Simulation summary

With rev-vdW-DF2, we obtain for the band of the Si-H stretch of SiH bonded to Cl and two Si (one mode per cell) at the reacting site before the step Cl* + H* → HCl(g) (with both atoms from the first of two neighbouring top atoms that aren't dimerised (SiH-Cl and SiH-H); each site atom also has an outer H) on H/Si(001)-(2×1) (fully covered apart from the reacting sites) (2.4 nm² cell) a bond length averaged over the stretching bonds of 1.503 angstrom.